Q: What does transition-state theory on optB88-vdW//r²SCAN+rVV10 give for MoCl5 adsorbed on a full inhibitor layer of CF3COOH (bound by CF3COOH + OH* → C2O2F3* + H2O; 3.4 per nm²), less one molecule per cell, on amorphous SiO2 with 4.1 OH per nm² (1.45 nm² cell) (remark: not checked against measurements; one patch of a glass that a learned potential made; the slab has a lower form; with estimated vibrations)?
A: The Arrhenius Ea for molecular desorption at 400 °C is 0.74 eV, the log10(k_des/s⁻¹) for molecular desorption at 250 °C is 9.4, the log10(k_des/s⁻¹) for molecular desorption at 400 °C is 11.0 and the log10(k_des/s⁻¹) for molecular desorption at 550 °C is 12.0.